At the r2SCAN level, Ti6Ge5 (space group Ibam) shows an elastic tensor component C44 of 79.8 GPa, an elastic tensor component C55 of 96.6 GPa and an elastic tensor component C66 of 92.5 GPa.

At the r2SCAN level, Ba3P4O13 (space group P1) shows an elastic tensor component C11 of 75.5 GPa, an elastic tensor component C12 of 47.1 GPa, an elastic tensor component C13 of 25.5 GPa, an elastic tensor component C22 of 107 GPa, an elastic tensor component C23 of 36.7 GPa and an elastic tensor component C33 of 100 GPa.

At the r2SCAN level, Ba4GeP (space group P4/mmm) shows an elastic tensor component C11 of 43.3 GPa, an elastic tensor component C12 of 27.2 GPa, an elastic tensor component C13 of 10.5 GPa, an elastic tensor component C33 of 60.3 GPa, an elastic tensor component C44 of 7.0 GPa and an elastic tensor component C66 of 24.0 GPa.

At the r²SCAN+rVV10 level, ScPSe2S2 (space group P-1) shows an elastic tensor component C44 of 8.6 GPa, an elastic tensor component C55 of 13.3 GPa, an elastic tensor component C66 of 17.9 GPa, an elastic tensor component C14 of 1.5 GPa, an elastic tensor component C15 of -6.0 GPa and an elastic tensor component C16 of -19.0 GPa.